Task: estimate the r2SCAN result for rhombohedral CaO4Sc3 in R-3m, #166.
Answer: B_0 172 GPa

Task: estimate the r²SCAN+U result for orthorhombic NiO6Pd3 in Pbam, #55.
Answer: volume 10.9 Å3/atom

Q: What does PBE0, of the electrons alone, at long wavelengths give for Cs2Er2W2SiO12 in P212121?
A: The refraction index is 1.669 and the double refraction is 0.008.

Task: estimate the r2SCAN result for orthorhombic Al4O12Si3 in Pmma, #51.
Answer: κ_L along a at room temperature (BTE, r2SCAN) 30.20 W/m-K, lattice contribution to the thermal conductivity along b at room temperature (Boltzmann transport, r2SCAN meta-GGA) 16.39 W/m-K, lattice contribution to the c-axis thermal conductivity at room temperature from Boltzmann transport theory at the r2SCAN level 15.81 W/m-K, phonon MFP at 50% of cumulative κ_L at room temperature from the Boltzmann transport equation with r2SCAN 65.9 nm, isotopically pure average lattice thermal conductivity at room temperature (r2SCAN, BTE) 21.01 W/m-K and four-phonon scattering fraction for heat-carrying modes at room temperature from the Boltzmann transport equation with r2SCAN 4.3 %

Task: estimate the r²SCAN+DMFT at 600 K with a fixed double counting result for Mn2CoSn in Imm2.
Answer: DMFT luminous transmittance of a 10 nm thick metallic film 26 %, PM-phase bandgap E_g in the DMFT calculation of optical spectra 0.0 eV, ratio of DMFT to DFT optical spectral weight up to 0.5 eV 64 %, α_DMFT(λ = 5000 nm) 21.5 per μm, 5000 nm optical reflectivity within DMFT 79 % and solar absorptance α_s of a planar surface (DMFT) 42 %

Task: estimate the r2SCAN result for orthorhombic BrCaCsI3Na in Pnma, #62.
Answer: magnetization M 0.00 μB per atom

Task: estimate the HSE06 result for CsSb2I7 in Fmm2.
Answer: calculated min. direct gap 1.25 eV and calculated E_gap with SO coupling 0.95 eV

Q: What does r2SCAN give for the (103) facet of tetragonal Ga2MgP4Si in I-42m, #121?
A: The surface energy is 0.97 J/m^2.

Q: What does a photodiode's simulation (drift-diffusion, with HSE06's gap and AMSET on r²SCAN's bands) give for tetragonal Al2As4MgSn in I-4, #82 (wavelength: 670, thickness: 2500, diameter: 30, bias: 5, gap: HSE06, bands: semilocal)?
A: The photodetector bandwidth is 17.62 GHz, the quantum efficiency at a wavelength of 670 nm is 100 %, the bandwidth × quantum efficiency is 17.62 GHz and the saturation photocurrent per unit area is 1549.7 A/cm².

Task: estimate the r2SCAN result for Ni3P2 in C2/m.
Answer: formation energy from the elements -0.44 eV atom⁻¹

Q: What does r²SCAN+rVV10 give for orthorhombic CoTe8Zn7 in Pmm2, #25?
A: The shear modulus is 25 GPa and the Young modulus is 64 GPa.

Task: estimate the DD-r²SCANH with spin-orbit coupling result for tetragonal Ba2OP2Sr2 in I4/mmm, #139.
Answer: calculated VBM–CBM gap 1.51 eV

Task: estimate the r²SCAN+rVV10 result for chalcopyrite As2CdSn.
Answer: B_0 58 GPa

Q: What does r2SCAN give for the (311) facet of cubic BiNi2O4 in Fd-3m, #227?
A: The surface energy is 0.60 J/m^2.

Q: What does HSE06+D3 give for orthorhombic NbS4Tc in Pmma, #51?
A: The calculated min. direct gap is 1.76 eV, the density is 5.18 g cm⁻³ and the decomposition energy ΔE_d (compound minus competing phases) is -82 meV atom⁻¹.

Task: estimate the r2SCAN result for tetragonal Al2As4CdSi in I-4, #82.
Answer: magnetization M 0.00 μB per atom